Computed values

## clean Ru(0001) surface, N atom (bonded to 2 C and Mo) of intact adsorbed Mo(NMe2)4, surface coverage 0.99 nm⁻²
PBEsol ΔSCF on r²SCAN+rVV10 geometries results
remark: its lab check passed, but had no case like this; the hole is probably overscreened in this small cell; a charge-transfer final state, so the main line may lie higher
core-level N 1s binding energy (from the Fermi level, calibrated to one measured line): 397.95 eV